DFT results

Ba2Ag3Ga4Sn (space group P-4m2); r²SCAN; electrons per atom (filled shells, Ba 5p): 6.0; band centre from the Fermi level (filled shells, Ba 5p): -13.59 eV; electrons per atom (filled shells, Ag 4d): 9.8; band centre from the Fermi level (filled shells, Ag 4d): -5.08 eV; electrons per atom (filled shells, Ga 4s): 1.4; band centre from the Fermi level (filled shells, Ga 4s): -5.92 eV
MgMn2Ga2 (space group P4/mbm); r²SCAN; electrons per atom (filled shells, Mn 3d): 5.7; band centre from the Fermi level (filled shells, Mn 3d): -3.10 eV; electrons per atom (filled shells, Ga 4s): 1.2; band centre from the Fermi level (filled shells, Ga 4s): -7.36 eV; electrons per atom (filled shells, Ga 4p): 2.8; band centre from the Fermi level (filled shells, Ga 4p): -3.70 eV